DFT results

[PBEsol on HSE06 geometries] zinc blende indium monophosphide, antisite In on the P sublattice (In_P), charge -1, spin 1/2, about Cs symmetry, nucleus: In with 4 P at 2.55 to 2.56 Å, 6.51 Å from the atom with the most spin, mean of 2 alike (remark: the isotropic part lacks core polarization): isotropic hyperfine coupling constant a_iso for ¹¹⁵In = 76.9 MHz, ¹¹⁵In dipolar hyperfine coupling T (A∥ = A_iso + 2T) = 6.83 MHz
[DD-PBE0 on HSE06 geometries] c-diindium trioxide, vanadium dopant on an In site, charge 0, spin 1, on the In site with 6 O at a mean 2.19 Å, about C2 symmetry, nucleus: In with 6 O at 2.13 to 2.24 Å, 3.82 Å from the atom with the most spin, mean of 2 alike (remark: the isotropic part lacks core polarization): isotropic hyperfine coupling constant a_iso for ¹¹⁵In = 13.9 MHz, ¹¹⁵In dipolar hyperfine coupling T (A∥ = A_iso + 2T) = 0.59 MHz